Calculated properties

gas-phase reaction (C5H5)Rh(CH2CHCHCH2) + PH₃ → Rh(CH₂CHCHCH₂)(PH₂) + cyclopentadiene / r2SCAN-D4//ωB97X-D3(BJ) (remark: the same calculation in ωB97M-V missed its lab check on transition metals' reaction enthalpies) / reaction enthalpy at 298 K 163.1 kJ/mol